First-principles data

With r2SCAN meta-GGA, we obtain for ClO₄PbRe (Pmn2₁) an electron DOS effective mass of 13 mₑ, a conduction-band effective DOS at 300 K of 1.2e+21 per cm³, an energy of the next conduction band above the lowest one of 0.00 eV, a m_h* of 3.3 mₑ, a hole DOS effective mass of 4.0 mₑ and a N_v at 300 K of 2e+20 per cm³.
Calculations on PaPb₂Rb₃S₆ (C2/m) with r2SCAN+rVV10 yield an electron DOS effective mass of 18 mₑ, a conduction-band effective DOS at 300 K of 1.9e+21 per cm³, an energy of the next conduction band above the lowest one of 0.12 eV, a m_h* of 1.0 mₑ, a hole DOS effective mass of 2.5 mₑ and a N_v at 300 K of 9.7e+19 per cm³.
Calculations on Ca₄P₄Si (P4₂/nmc) with r2SCAN meta-GGA yield an electron DOS effective mass of 0.80 mₑ, a conduction-band effective DOS at 300 K of 1.8e+19 per cm³, an energy of the next conduction band above the lowest one of 0.51 eV, a m_h* of 1.3 mₑ, a hole DOS effective mass of 3.3 mₑ and a N_v at 300 K of 1.5e+20 per cm³.
With r2SCAN+U, we obtain for FeO₆PaRa₂ (Fm-3m) an electron DOS effective mass of 18 mₑ, a conduction-band effective DOS at 300 K of 1.9e+21 per cm³, a spacing of the two lowest conduction bands in the spin channel of the CBM of 0.00 eV, a m_h* of 1.9 mₑ, a hole DOS effective mass of 9.1 mₑ and a N_v at 300 K of 6.8e+20 per cm³.
With r2SCAN meta-GGA, we obtain for AgBiPtS3 (P212121) an electron DOS effective mass of 1.3 mₑ, a conduction-band effective DOS at 300 K of 3.6e+19 per cm³, an energy of the next conduction band above the lowest one of 0.20 eV, a m_h* of 1.3 mₑ, a hole DOS effective mass of 2.2 mₑ and a N_v at 300 K of 8.4e+19 per cm³.
With r2SCAN meta-GGA, we obtain for F₆SnTl₂ (P-3m1) an electron DOS effective mass of 0.96 mₑ, a conduction-band effective DOS at 300 K of 2.4e+19 per cm³, an energy of the next conduction band above the lowest one of 1.92 eV, a m_h* of 3.1 mₑ, a hole DOS effective mass of 20 mₑ and a N_v at 300 K of 2.2e+21 per cm³.
Calculations on GdO₃Ru (Pnma) with r2SCAN meta-GGA yield an electron DOS effective mass of 5.2 mₑ, a conduction-band effective DOS at 300 K of 3e+20 per cm³, a spacing of the two lowest conduction bands in the spin channel of the CBM of 0.01 eV, a m_h* of 2.4 mₑ, a hole DOS effective mass of 7.8 mₑ and a N_v at 300 K of 5.4e+20 per cm³.
Calculations on BZO (BaZrO₃) (R-3) with r2SCAN meta-GGA yield an electron DOS effective mass of 0.67 mₑ, a conduction-band effective DOS at 300 K of 1.4e+19 per cm³, an energy of the next conduction band above the lowest one of 0.59 eV, a m_h* of 4.7 mₑ, a hole DOS effective mass of 13 mₑ and a N_v at 300 K of 1.2e+21 per cm³.